Calculated properties

HSE06 (relaxed in HSE06) + transition-state theory with r2SCAN prefactors gives H interstitial in low-density amorphous InGaZnO4 (5.53 g/cm³) (168-atom cell, configuration 7) (remark: a learned potential made the glass; the activation energy is too high, to judge by measurements) a base-10 logarithm of the defect diffusivity in cm²/s at 100 °C, Fermi energy at the conduction band edge, with trapping at charge -1 of -17.0, a base-10 logarithm of the defect diffusivity in cm²/s at 200 °C, Fermi energy at the conduction band edge, with trapping at charge -1 of -13.7, a base-10 logarithm of the defect diffusivity in cm²/s at 300 °C, Fermi energy at the conduction band edge, with trapping at charge -1 of -11.5 and a base-10 logarithm of the defect diffusivity in cm²/s at 400 °C, Fermi energy at the conduction band edge, with trapping at charge -1 of -10.0.